Simulation summary

Ge1 Ir2 Ru1 (Fm-3m, cubic) was studied in LDA (VWN), where its density of states within about 0.2 eV of the Fermi level equals 1.880 states/eV per atom, its mean Fermi velocity equals 2.129 10⁵ m/s, its spin polarisation near the Fermi level equals -28.25 % and its largest spin moment on one atom equals 0.642 μB.
Al1 K2 O6 Ta1 (Fm-3m, cubic) (under uniaxial strain of -4.5% in the [001] direction) was studied in HISS, where its density of states within about 0.2 eV of the Fermi level equals 0.438 states/eV per atom, its energy relative to the unstrained cell equals 23.25 meV/atom and its uniaxial stress, positive in tension equals -15.54 GPa.
Hf1 Nb1 S3 Te1 (P3m1, trigonal) was studied in MS-PBEl (remark: doubtful), where its density of states within about 0.2 eV of the Fermi level equals 0.527 states/eV per atom.
F5 Mn1 Na1 Rb1 (Pmmm, orthorhombic) was studied in PBEsol, where its density of states within about 0.2 eV of the Fermi level equals 0.314 states/eV per atom, its spin polarisation near the Fermi level equals 100 % and its largest spin moment on one atom equals 3.645 μB.